Calculated properties

Formula & Case & Theory & Remark & Isotropic ¹¹⁵In hyperfine coupling [MHz] & Principal ¹¹⁵In hyperfine value (smallest in size) [MHz] & Principal ¹¹⁵In hyperfine value (middle in size) [MHz] & Principal ¹¹⁵In hyperfine value (largest in size) [MHz] \\
\hline
amorphous InGaZnO4 & In atom (neighbours O at 2.14, 2.15, 2.16, 2.17, 2.23 and 2.35 Å; nearest metal In at 2.96 Å; 5.13 Å from the defect) at an O vacancy (charge +1; the missing O was bonded to 1 In, 1 Ga and 2 Zn; nearest metals Ga at 1.9 Å, Zn at 2.2 Å, Zn at 2.3 Å, In at 2.5 Å and Zn at 3.3 Å) & r2SCAN meta-GGA & not checked against measurements; a learned potential made the glass; it may ionize in a larger cell; this method's Ga and In couplings were 30 to 70% too small in two measured radicals; the isotropic part lacks core polarization; this form is never the stable one in HSE06 & 152 & 150 & 150 & 157 \\